Computed values

Formula; Symmetry; System; Method; Remark; Result; measured
BrLiO₂Po; P2₁/m; (001)-oriented surface, 7.2 Å film; r2SCAN+D3(BJ)-ATM; -; E_surf 0.93 J/m2; -
Ca₂N₃Nb; C2/c; (100)-oriented surface, 9.2 Å film; r²SCAN; -; calculated Eg (direct) 2.032 eV; -
Cl₂MgO₈; P2₁/c; Se replacing Cl, 1 in 8; r2SCAN+D3(BJ)-ATM; doubtful: the cell isn't fully relaxed; "calculated widest band gap in the vicinity of the Fermi level 4.340 eV; calculated highest occupied to lowest unoccupied eigenvalue gap 1.018 eV"; -
GeIn₂La₃; P3̄m1; (101̄0)-oriented surface, 4.7 Å film; vdW-DF3-opt1; -; electron work function 3.39 eV; -
L12 scandium trialuminide; Pm3̄m; neutral Sc-on-Al antisite defect, 32-atom cell, Sc-rich; rSCAN; doubtful: it includes the strain energy of another functional's geometry; formation energy E_f 0.08 eV; -
Ba₂HfO₆Zr; Fm3̄m; -; HSE06; -; calculated band gap 4.76 eV; -
Ge₄La₄N₄PdPt₃; I4̄2m; -; PBEsol; -; "theoretical density 9.626 g/cm3; ⟨dNN⟩ 2.141 Å; a-axis length 5.591 Å; unit-cell edge length c 17.59 Å; Pd–neighbour distance averaged over the 8 closest atoms 2.628 Å; Pt–neighbour distance averaged over the 8 closest atoms 2.637 Å"; -
HgO; C2/c; Ag substituting for Hg, 1 in 18; r²SCAN; -; "net μ_spin per cell 1 Bohr magnetons; largest atomic spin magnetic moment 0.399 Bohr magnetons"; -
CN; Pnnm; -; r2SCAN+D3(BJ); -; calculated Eg (direct) 4.954 eV; -
Mo₄NbTa₄; Imm2; -; BEEF-vdW; -; calculated band gap 0.00 eV; -
AlGa₂N₂P; Imm2; (100)-oriented surface, 10.2 Å film; GAM; doubtful: it includes the strain energy of another functional's geometry; E_surf 0.80 J/m2; -
Li₂O₃Ta; C2/m; neutral Ta-site vacancy, 36-atom cell, from the pure elements; HSE06; doubtful: it includes the strain energy of another functional's geometry; formation energy E_f -0.16 eV; -
GeGa2O4; Ama2; Sn substituting for Ga, 1 in 12; DD-r2SCANH; -; "calculated widest band gap in the vicinity of the Fermi level 3.115 eV; calculated highest occupied to lowest unoccupied eigenvalue gap 3.115 eV; net μ_spin per cell 1 Bohr magnetons; largest atomic spin magnetic moment 0.217 Bohr magnetons"; -
AlFe₃Ge; R3̄m; -; PBEsol; -; "density of electronic states g(E) within roughly 0.2 eV on either side of the Fermi level 0.505 states/eV per atom; spin polarization around the Fermi energy -30.78 %; arithmetic mean of the Voigt and Reuss shear moduli 74.75 GPa; Hill Young's modulus EH 194.2 GPa; elastic modulus C11 298.1 GPa; elastic modulus C12 138.8 GPa"; -
LaPtSi2; Cmcm; -; r²SCAN; -; "density of electronic states g(E) within roughly 0.4 eV on either side of the Fermi level 0.337 states/eV per atom; arithmetic mean of the Voigt and Reuss shear moduli 64.33 GPa; Hill Young's modulus EH 164.6 GPa; ν (Hill average) 0.279; longitudinal acoustic velocity (polycrystalline average) 5.053 km s⁻¹; transverse elastic wave velocity in the polycrystal 2.797 km s⁻¹"; -
CuSb₂Y; P4/nmm; (100)-oriented surface, 6.4 Å film; PBEsol; -; calculated band gap 0.00 eV; -
Bi₄Sb₂Se₄Te₅; Cm; sheet, 2 layers; rVV10; doubtful; ionization potential 5.27 eV; -
dinickel germanide (Ni₂Ge); P6₃/mmc; Pb replacing Ge, 1 in 12; HSE06; doubtful: it includes the strain energy of another functional's geometry; substitutional energy 1.84 eV; -
RbKNaSb; P-3m1; (10-10) surface, 9.7 Å film; r²SCAN; -; conduction band minimum below the vacuum level 2.12 eV; -
zirconium monophosphide (ZrP); R3m; neutral P-site vacancy (site 1 of 2), 28-atom cell, P-rich; r²SCAN; -; formation energy E_f 3.87 eV; -
Al₅As₃In₂P₄; R3m; -; TASK; -; "calculated widest band gap in the vicinity of the Fermi level 1.641 eV; calculated highest occupied to lowest unoccupied eigenvalue gap 1.641 eV"; -
Ba5SeS3Te; Cm; -; HSE06; -; ΔEf -2.22 eV/atom; -
monoclinic Ga2S3; Cc; -; WC; -; "calculated widest band gap in the vicinity of the Fermi level 1.740 eV; calculated highest occupied to lowest unoccupied eigenvalue gap 1.740 eV"; band gap 3.2 eV
Mo₂S₆Se₄W₃; Cm; sheet, 1 layer; r2SCAN+D3(BJ); -; CBM effective mass 0.39 m_e; -
MoPt₄W; -; (110) film, about 8 Å thick; r²SCAN; -; electron work function 5.04 eV; -
Ba₂Bi; I4/mmm; Pb replacing Bi, 1 in 10; rev-vdW-DF2; doubtful: it includes the strain energy of another functional's geometry; substitutional energy 0.92 eV; -
barium titanate (BaTiO₃); C2/m; (001)-oriented surface, 6.0 Å film; HISS+SOC; -; ionization potential 7.09 eV; -
AuLaO; R3̄m; (112̄0)-oriented surface, 8.1 Å film; vdW-DF2; doubtful: it includes the strain energy of another functional's geometry; E_surf 0.73 J/m2; -
gold(I) iodide (AuI); Fddd; Cl replacing I, 1 in 16; r²SCAN; -; "calculated widest band gap in the vicinity of the Fermi level 2.146 eV; calculated highest occupied to lowest unoccupied eigenvalue gap 2.146 eV"; -
ditantalum silicide (Ta₂Si); I4/mcm; Ni replacing Ta, 1 in 16; r²SCAN; -; substitutional energy 1.38 eV; -
MoCo8; I4/mmm; (100) surface, 14.9 Å film; PBEsol; -; "density of electronic states g(E) within roughly 0.2 eV on either side of the Fermi level 1.214 states/eV per atom; spin polarization around the Fermi energy -62.23 %; largest atomic spin magnetic moment 1.793 Bohr magnetons"; -
Pt₅Se₇Te₃; Cm; sheet, 1 layer; rVV10; -; ΔEf -0.19 eV/atom; -